* RbBrF (No. 139): SevenNet-l3i5 (machine-learned potential) lowest optical phonon at the zone centre (negative if imaginary) 45.63 cm⁻¹
* Pt4In3Sn (No. 139): PET-OMAD-S (machine-learned potential) lowest optical phonon at the zone centre (negative if imaginary) 34.24 cm⁻¹